First-principles data

| crystal | method | remark | log10 of the reverse rate constant in s⁻¹ at 300 °C, per site at unit coverages |
|---|---|---|---|
| *MoOCl4 + *SiH3 → *MoOCl3 + *SiH3Cl on Si-terminated tetragonal-phase MoSi2(112) | harmonic transition-state theory on RPBE//rev-vdW-DF2 | the path may rise further; only an estimate, as no saddle converged | 6.5 |
| reaction of adsorbed MoF6 with adsorbed BH2 to form adsorbed MoF5 and BH2F on Mo(321) | harmonic transition-state theory on rev-vdW-DF2 | this method missed its lab check on barriers; a lower path, on which other bonds change too, may exist; only an estimate, as no saddle converged; a reactant or product has no intact minimum | -7.3 |
| H transfer to the surface, SiH3OC(CH3)(CHC(CH3)(O))* → SiH2OC(CH3)(CHC(CH3)(O))* + H*, on Ru(0001) | harmonic transition-state theory on optB88-vdW//rev-vdW-DF2 | the same calculation in rev-vdW-DF2 missed its lab check on barriers; it probably has a faster way to split; no saddle, as the path falls straight to the products; a reactant or product has no intact minimum | 12.6 |